hexagonal As1 Au1 Ca1 (P-6m2), (11-20) face, 19.5-Å-thick slab by PBEsol => calculated band gap 0.0 eV